First-principles data

We ran DFT (PBEsol) on Pd4LaCaGe4 in No. 12 and found that its shortest Ge nearest-neighbour distance is 2.452 Å and its largest Ge–ligand distance in the first coordination shell is 2.542 Å.
We ran DFT (PBEsol) on Ge5Si7 in No. 8 and found that its shortest Ge nearest-neighbour distance is 2.395 Å and its largest Ge–ligand distance in the first coordination shell is 2.461 Å.
We ran DFT (PBEsol) on ordered Si0.5Ge0.25Sn0.25 in No. 8 and found that its shortest Ge nearest-neighbour distance is 2.375 Å and its largest Ge–ligand distance in the first coordination shell is 2.645 Å.
When ordered Si0.5Ge0.5 in No. 8 is calculated with DFT (PBEsol), the shortest Ge nearest-neighbour distance is 2.392 Å and the largest Ge–ligand distance in the first coordination shell is 2.454 Å.